In$_3$BNSb$_3$ [R3m] was studied in HSE, where its theoretical energy band gap equals 0.00 eV.

RbNaBr$_2$ [R$\bar{3}$m] was studied in BEEF-vdW (remark: without LO-TO splitting), where its highest optical phonon frequency at Γ equals 137 1/cm.

Within HSEsol, La$_6$MoO$_{12}$ [R$\bar{3}$] (+1.5% (10$\bar{1}$0) biaxial strain, out-of-plane dimension fixed) is found to have a theoretical energy band gap of 3.75 eV.

Within mBJ, TlNbO$_4$ [P2/c] is found to have an effective mass of electrons of 0.98 m0.

BaNi$_2$Si [Pmmn] was studied in HSE, where its density of electronic states g(E) within roughly 0.2 eV on either side of the Fermi level equals 0.299 states/eV per atom.

CsScS$_2$ [P6$_3$/mmc] (under 1.5 GPa pressure) was studied in DD-r2SCANH, where its theoretical energy band gap equals 3.17 eV.

LaPtSb [P6$_3$mc] was studied in rSCAN, where its E$_f$ equals -1.33 eV per atom.

Within GGA-PBEsol, Sr$_4$Mn$_4$Sn$_3$Ge [I4mm] (remark: not the ground state) is found to have a magnetic moment per atom of 1.22 Bohr magnetons per atom.

Within HSE06+D3(BJ), carbon dioxide (CO$_2$) [R$\bar{3}$c] is found to have a softest optical mode frequency at q = 0 (negative if unstable) of 10.20 1/cm.

Ba$_2$CaTa$_2$O$_8$ [R$\bar{3}$m] was studied in WC, where its E$_f$ equals -3.08 eV per atom.

Within GGA-PBEsol, Ta2NbPt [P4/mmm] is found to have a Debye temperature (elastic) of 274.7 K.

Cd$_5$ZnSeS$_3$Te$_2$ [Cm] (biaxial ε$_∥$ = -3%, (010) plane) was studied in HISS+SOC, where its theoretical energy band gap equals 1.79 eV.

Within GGA-PBEsol, SiSn [Pmma] (under 2 GPa pressure) is found to have a volume of 25.8 Å³ per atom.

Within LDA, In$_4$N$_3$P [Cm] is found to have a theoretical energy band gap of 0.00 eV.

TiAu4 [I4/m] (-1.5% uniaxial strain along [100]) was studied in MACE-MPA-0 (machine-learned potential), where its volume equals 17.4 Å³ per atom.

Within GGA-PBEsol, MgRh5 [R32] (at 12 GPa) is found to have a softest optical mode frequency at q = 0 (negative if unstable) of 136.8 1/cm.

Within MS0, MgHgO$_2$ [P6$_3$/mmc] is found to have an E$_f$ of -1.68 eV per atom.

Zn$_2$CdHgS$_3$Se [Amm2] was studied in HSE, where its E$_f$ equals -0.71 eV per atom.

Within r²SCAN, CuCNS [P6$_3$mc] (biaxial ε$_∥$ = +1%, (10$\bar{1}$0) plane) is found to have an ε$_s$ of 5.3.

Within GAM, Pt$_3$Cd [Pm$\bar{3}$m] (biaxial ε$_∥$ = +1.6%, (001) plane) is found to have a density of electronic states g(E) within roughly 0.2 eV on either side of the Fermi level of 1.046 states/eV per atom, an average v$_F$ of 3.713 10⁵ m/s, a strain-induced change in total energy of 3.075 meV atom⁻¹ and a mean biaxial stress (tension positive) of 1.813 GPa.

Within HSE, Ti$_2$PtLiIn$_2$ [P$\bar{6}$m2] is found to have a volume of 17.3 Å³ per atom.

Within GGA-PBEsol, Mn$_3$PtC [P$\bar{4}$m2] is found to have a magnetic moment per atom of 0.00 Bohr magnetons per atom.

La2Rh [Fm-3m] was studied in r²SCAN, where its E$_f$ equals -0.54 eV per atom.

SrPdP [P$\bar{6}$m2] was studied in GGA-PBEsol, where its C13 equals 43.43 GPa, its C33 equals 102.5 GPa, its C44 equals 33.13 GPa, its Poisson's ratio (Hill) equals 0.306, its polycrystalline longitudinal sound velocity equals 4.762 km/s and its transverse wave speed c$_T$ in a polycrystalline solid equals 2.516 km/s.